Calculated properties

compound, space group, case, theory, remark, surface energy per unit area [J m-2], observed
PtSeTe, P3m1, "(11-20) slab, d_slab = 5.9 Å", PBE, doubtful: it includes the strain energy of another functional's geometry, 0.68, -
Bi2O2Te, I4/mmm, "(100) slab, d_slab = 5.9 Å", PBE, doubtful: it includes the strain energy of another functional's geometry, 0.81, -
barium bismuth antimonide Ba2BiSb2, Immm, "(001) slab, d_slab = 10.0 Å", PBEsol, -, 0.71, -
ordered Hf0.5Ti0.5C, P4/mmm, "(110) slab, d_slab = 11.2 Å", MACE-MPA-0 (machine-learned potential), -, 2.00, -
In2Ga2P3As, R3m, "(11-20) slab, d_slab = 8.2 Å", PBE+D3, doubtful: it includes the strain energy of another functional's geometry, 0.68, -
tantalum niobium selenide TaNbSe3, P21/m, "(010) slab, d_slab = 6.9 Å", RPBE, doubtful: it includes the strain energy of another functional's geometry, 0.57, -
W3GeSi5, Cm, "(010) slab, d_slab = 6.8 Å", PET-MAD-S 1.6 (machine-learned potential), -, 2.11, -
Cr-Fe-Rh compound CrFeRh2, Pmmm, "(110) slab, d_slab = 4.2 Å", PBEsol, doubtful, 2.35, -
ferroelectric orthorhombic ZrO2, -, "(100) slab, d_slab = 5.3 Å", SevenNet-0 (machine-learned potential), -, 0.93, "ZrO2 (monoclinic, P21/c): mean surface energy 2.9 J/m² (surface enthalpy, hydrated surface, averaged over facets, calorimetry on nanoparticles)"
copper chromium fluoride CuCrF4, Cmmm, "(100) slab, d_slab = 6.8 Å", PBE, -, 0.79, -
Ta2CN, Imm2, "(100) surface, 4.5 Å film", PW91, doubtful: it includes the strain energy of another functional's geometry, 3.09, -
cobalt nickel silicide Co2NiSi6, Immm, "(100) slab, d_slab = 7.6 Å", PBE, -, 1.58, -
TiGeSi, C2/c, "(001) slab, d_slab = 8.7 Å", PBE, -, 1.67, -
tantalum nickel silicide TaNiSi, F-43m, "(110) slab, d_slab = 6.0 Å", PBE, doubtful: it includes the strain energy of another functional's geometry, 1.88, -
iridium palladium germanide IrPdGe, P4/nmm, "(100) slab, d_slab = 5.8 Å", PBE, -, 1.41, -
PtPdSi2, Pmc21, "(010) surface, 12.0 Å film", WC, doubtful: it includes the strain energy of another functional's geometry, 2.17, -